[HSE06] B₂SO₆ (C2): volume = 9.2 Å³/atom
[r²SCAN] ScB (scandium monoboride) (Cmcm): density = 3.45 g/cm³, energy above competing phases = 102 meV/atom, cohesive energy = 5.68 eV/atom, states at Fermi level = 0.51 per eV per atom